1. Sc2InAlGa2N6 (space group Pm, No. 6): PBEsol compression modulus 214 GPa
2. Pb2BiNbO6 (space group R3): HSE06 calculated direct band gap 3.539 eV